DFT results

| Formula | Symmetry | Case | Method | Remark | Result |
|---|---|---|---|---|---|
| Na₂HgSe₂ | I4/mmm | - | DFT-PBEsol | - | average high-frequency dielectric constant 4.645; directionally averaged long-wavelength refractive index 2.155; lowest ω_opt(Γ) (< 0 if imaginary) -25.78 cm-1 |
| HgSbOSe | C2 | - | DFT-PBEsol | doubtful: differences from other cells or methods may come from unequal k-meshes, smearings or other settings | average high-frequency dielectric constant 12.90 |
| MgScNS | P4/mmm | - | PBEsol+D3(BJ)-ATM | doubtful | average high-frequency dielectric constant 9.508; directionally averaged long-wavelength refractive index 3.083 |
| CsSnCl₂Br | Cm | - | SOGGA | doubtful | average high-frequency dielectric constant 4.608; directionally averaged long-wavelength refractive index 2.147 |
| CuAlSSe | Cc | - | DFT-r2SCAN | - | average high-frequency dielectric constant 6.471; directionally averaged long-wavelength refractive index 2.544 |
| MgHgS2 | Pmc21 | - | DFT-PBEsol | doubtful | average high-frequency dielectric constant 6.204; directionally averaged long-wavelength refractive index 2.491 |
| K₂MgGeSe₃S | Cm | - | DFT-r2SCAN | - | average high-frequency dielectric constant 4.499; directionally averaged long-wavelength refractive index 2.121 |
| NaLaLi₂Cl₆ | R3 | - | DFT-r2SCAN | - | average high-frequency dielectric constant 2.828; directionally averaged long-wavelength refractive index 1.681; signed birefringence (nε − nω) -0.018 |
| InGaTe5 | I-4 | - | DFT-PBEsol | doubtful | average high-frequency dielectric constant 16.84; directionally averaged long-wavelength refractive index 4.104 |
| Sr₂PdPtO₆ | P312 | - | DFT-r2SCAN | - | average high-frequency dielectric constant 4.625; directionally averaged long-wavelength refractive index 2.151 |
| Na2HgBrCl3 | Amm2 | - | DFT-r2SCAN | - | average high-frequency dielectric constant 3.072; directionally averaged long-wavelength refractive index 1.753 |
| BeCdZn₂Te₄ | R3m | - | r2SCAN+D3(BJ)-ATM | - | average high-frequency dielectric constant 7.549; directionally averaged long-wavelength refractive index 2.748 |
| CuScS2 | I-42d | +3.38% shear strain between [001] and [110] | GAM | - | average high-frequency dielectric constant 7.449; directionally averaged long-wavelength refractive index 2.729 |
| Li2InAlS4 | I-4 | - | DFT-PBEsol | - | average high-frequency dielectric constant 4.784; directionally averaged long-wavelength refractive index 2.187; signed birefringence (nε − nω) 0.059 |
| Rb₃ScAl₂Sb₃H₃ | R3 | - | DFT-PBEsol | - | average high-frequency dielectric constant 6.954; directionally averaged long-wavelength refractive index 2.637 |
| BaCu₂GeS₄ | P3₁21 | -0.8% (0001) biaxial strain | DFT-PBEsol | doubtful | average high-frequency dielectric constant 8.406; directionally averaged long-wavelength refractive index 2.899 |